Compound	System	Theory	Remark	Energy of the heaped or upright form less the flat-lying form [eV]
a 6-atom Co cluster on bare AlN(10-10)	unreacted with the surface	r2SCAN+rVV10	this method missed its lab check; a larger cell may hold a lower, longer shape; the flat form isn't level	0.36
5-atom Co cluster on bare CoSi2(111), ending in a Si-Co-Si trilayer	without surface reaction	RPBE	the same calculation in r2SCAN+rVV10 missed its lab check; the flat form isn't level	2.21
a 6-atom Fe cluster on monolayer 1T-PtSe2	unreacted with the surface	HSE06+D3(BJ)//r2SCAN+rVV10	the same calculation in r2SCAN+rVV10 missed its lab check; a larger cell may hold a lower, longer shape; rests on an intact structure that is metastable against reacting with the surface; the flat form may be barely stable, or a saddle; the flat form isn't level	0.62
In_4 on fully CH3-terminated Si(111) (one CH3 on each top Si atom)	without surface reaction	r2SCAN+rVV10	this method missed its lab check	0.26
Zn_2 supported on β-Si3N4 (10-10) with 4.5 NH2 per nm² and 4.5 NH per nm²	without surface reaction	rev-vdW-DF2	the same calculation in r2SCAN+rVV10 missed its lab check	0.14
Zn_2 on clean NiAl(110)	without surface reaction	r2SCAN+rVV10	this method missed its lab check	0.86
a 6-atom Au cluster on monolayer MoSe2	unreacted with the surface	HSE06+D3(BJ)//r2SCAN+rVV10	the same calculation in r2SCAN+rVV10 missed its lab check; the flat form isn't level	0.36
a 6-atom Zn cluster on bare cubic TaN(100), distorted	unreacted with the surface	RPBE	the same calculation in r2SCAN+rVV10 missed its lab check; a larger cell may hold a lower, longer shape; a soft, vacancy-free slab, unlike the real crystal	0.32
Fe2 cluster on freestanding monolayer MoS2 with one in 16 top S atoms missing	without surface reaction	HSE06+D3(BJ)//r2SCAN+rVV10	the same calculation in r2SCAN+rVV10 missed its lab check; only one of the forms has an atom in the vacancy; its magnetic state differs between methods	1.92
ZnO(10-10)-supported Nb_6 (clean surface, wurtzite phase)	without surface reaction	PBEsol	the same calculation in r2SCAN+rVV10 missed its lab check; a larger cell may hold a lower, longer shape; rests on an intact structure that is metastable against reacting with the surface; the flat form isn't level	-0.67
Re_4 on clean GaN(10-10)	without surface reaction	rev-vdW-DF2	the same calculation in r2SCAN+rVV10 missed its lab check	0.36
a 3-atom Zn cluster on TiN(111), with a full layer of O in the places of the next N	unreacted with the surface	r2SCAN+rVV10	this method missed its lab check; the heaped form may be barely stable, or a saddle; an idealized termination; the flat form isn't level	1.12
a 6-atom Re cluster on Cu(111)	unreacted with the surface	r2SCAN+rVV10	this method missed its lab check; a larger cell may hold a lower, longer shape	0.12
cluster of 5 Pd atoms on the clean rutile TiO2(110) surface	without surface reaction	r2SCAN+rVV10	this method missed its lab check; depends on the slab's thickness	-1.06
Nb_6 on hydroxylated α-Al2O3(0001) (15.3 bridging OH nm⁻²)	without surface reaction	r2SCAN+rVV10	this method missed its lab check; may include a change of the surface itself; rests on an intact structure that is metastable against reacting with the surface; the program warned about an electronic state; the flat form isn't level	-2.20
a 5-atom Sn cluster on monolayer WS2	unreacted with the surface	r2SCAN+rVV10	this method missed its lab check	-0.88
Sb_2 on single-layer MoTe2	without surface reaction	HSE06+D3(BJ)//r2SCAN+rVV10	the same calculation in r2SCAN+rVV10 missed its lab check	0.18
Fe_5 on clean RuAl(110)	without surface reaction	r2SCAN+rVV10	this method missed its lab check; the program warned about an electronic state; the slab's magnetism may be an artefact; its magnetic state differs between methods	0.98
Fe_4 on α-cristobalite SiO2(101) with 4.9 F/nm²	without surface reaction	rev-vdW-DF2	the same calculation in r2SCAN+rVV10 missed its lab check; rests on an intact structure that is metastable against reacting with the surface	-1.19
Nb_4 on OH-covered monoclinic HfO2(-111) (terminal OH: 2.3 nm⁻², bridging OH: 2.3 nm⁻²)	without surface reaction	HSE06+D3(BJ)//r2SCAN+rVV10	the same calculation in r2SCAN+rVV10 missed its lab check; rests on an intact structure that is metastable against reacting with the surface	0.50
Cu_5 on clean IrO2(110)	without surface reaction	RPBE	the same calculation in r2SCAN+rVV10 missed its lab check; may include a change of the surface itself; the thin slab distorts	-0.52
Re_3 on clean TiC(100)	without surface reaction	PBEsol	the same calculation in r2SCAN+rVV10 missed its lab check	2.39
Ir_2 on clean monoclinic WO3(001)	without surface reaction	HSE06+D3(BJ)//r2SCAN+rVV10	the same calculation in r2SCAN+rVV10 missed its lab check; an atom lies within the surface	0.38
Ag_5 on clean RuO2(110)	without surface reaction	r2SCAN+rVV10	this method missed its lab check; the slab's magnetism may be an artefact	-0.17